DFT results

K3Mg2NpS6 (C2/m) by r²SCAN shifted to the HSE06 gap -> calculated blueshift of the absorption onset from the bandgap 0.33 eV, threshold energy for direct absorption of 10 per micrometer 2.83 eV, α_direct at λ = 589 nm 0.91 per μm, maximum theoretical PV efficiency for a 0.5-micrometer-thick absorber (direct absorption only) 15.8 %
Bi2Cu2O4S2Zr (I4/mmm, #139) by r²SCAN shifted to the HSE06 gap -> calculated blueshift of the absorption onset from the bandgap 0.38 eV, threshold energy for direct absorption of 10 per micrometer 2.50 eV, α_direct at λ = 589 nm 2.3 per μm, maximum theoretical PV efficiency for a 0.5-micrometer-thick absorber (direct absorption only) 19.7 %
ordered MoSe0.5S1.5 (P3m1, #156) by r²SCAN+rVV10 shifted to the HSE06 gap -> calculated blueshift of the absorption onset from the bandgap 0.81 eV, threshold energy for direct absorption of 10 per micrometer 2.11 eV, maximum theoretical PV efficiency for a 0.5-micrometer-thick absorber (direct absorption only) 13.1 %
Ag4Se4Zr (I-42m, #121) by r²SCAN+rVV10 shifted to the HSE06 gap -> calculated blueshift of the absorption onset from the bandgap 0.47 eV, threshold energy for direct absorption of 10 per micrometer 3.26 eV, α_direct at λ = 589 nm 0.00 per μm, maximum theoretical PV efficiency for a 0.5-micrometer-thick absorber (direct absorption only) 10.9 %
ordered Hf0.75Zr0.25Se2 (R-3m, #166) by r²SCAN+rVV10 shifted to the HSE06 gap -> calculated blueshift of the absorption onset from the bandgap 1.01 eV, threshold energy for direct absorption of 10 per micrometer 2.15 eV, α_direct at λ = 589 nm 7.6 per μm, maximum theoretical PV efficiency for a 0.5-micrometer-thick absorber (direct absorption only) 13.6 %
ordered K1.5Li0.5NpS3 (C2/m, #12) by r²SCAN+rVV10 shifted to the HSE06 gap -> calculated blueshift of the absorption onset from the bandgap 0.01 eV, threshold energy for direct absorption of 10 per micrometer 3.58 eV, α_direct at λ = 589 nm 0.00 per μm, maximum theoretical PV efficiency for a 0.5-micrometer-thick absorber (direct absorption only) 11.2 %
Cs3Se8UY3 (R-3m, #166) by r²SCAN+rVV10 shifted to the HSE06 gap -> calculated blueshift of the absorption onset from the bandgap 0.04 eV, threshold energy for direct absorption of 10 per micrometer 4.17 eV, α_direct at λ = 589 nm 0.00 per μm, maximum theoretical PV efficiency for a 0.5-micrometer-thick absorber (direct absorption only) 11.0 %
GaS3Sb (P2_1/c, #14) by r²SCAN+rVV10 shifted to the HSE06 gap -> calculated blueshift of the absorption onset from the bandgap 0.20 eV, threshold energy for direct absorption of 10 per micrometer 3.13 eV, α_direct at λ = 589 nm 0.00 per μm, maximum theoretical PV efficiency for a 0.5-micrometer-thick absorber (direct absorption only) 5.8 %
GaSe2 (Pm, #6) by r²SCAN+rVV10 shifted to the HSE06 gap -> calculated blueshift of the absorption onset from the bandgap 0.25 eV, threshold energy for direct absorption of 10 per micrometer 2.94 eV, α_direct at λ = 589 nm 1.1 per μm, maximum theoretical PV efficiency for a 0.5-micrometer-thick absorber (direct absorption only) 19.6 %
ordered Tl2Ge0.5Si0.5Se3 (P1, #1) by r²SCAN+rVV10 shifted to the HSE06 gap -> calculated blueshift of the absorption onset from the bandgap 0.34 eV, threshold energy for direct absorption of 10 per micrometer 2.39 eV, α_direct at λ = 589 nm 1.0 per μm, maximum theoretical PV efficiency for a 0.5-micrometer-thick absorber (direct absorption only) 18.2 %
ordered Mg0.25Hg0.25Cd0.5Se (I-42m, #121) by r²SCAN+rVV10 shifted to the HSE06 gap -> calculated blueshift of the absorption onset from the bandgap 0.03 eV, threshold energy for direct absorption of 10 per micrometer 2.83 eV, α_direct at λ = 589 nm 5.5 per μm, maximum theoretical PV efficiency for a 0.5-micrometer-thick absorber (direct absorption only) 29.0 %
Ba3Sb3Sr2 (P6_3/mcm, #193) by r²SCAN+rVV10 shifted to the HSE06 gap -> calculated blueshift of the absorption onset from the bandgap 0.46 eV, threshold energy for direct absorption of 10 per micrometer 1.80 eV, α_direct at λ = 589 nm 19 per μm, maximum theoretical PV efficiency for a 0.5-micrometer-thick absorber (direct absorption only) 11.3 %